monoclinic ZrO2 (P21/c), Cl on O's site next to La on Zr's site, charge -1, spin 1/2, on the O site with 3 Zr at a mean 2.09 Å, about C1 symmetry, nucleus: Zr with 7 O at 2.05 to 2.28 Å, 5.57 Å from the atom with the most spin by r2SCAN on HSE06 geometries (remark: hardly checked against measurements for such a metal; much of the isotropic part may be the PAW potential's error; the isotropic part is numerically unsure by about 3 MHz; the orbital term is left out, and may be large; the isotropic part lacks core polarization; in a test radical the isotropic part was over 25% off the all-electron value) => ⁹¹Zr isotropic hyperfine coupling constant -4.42 MHz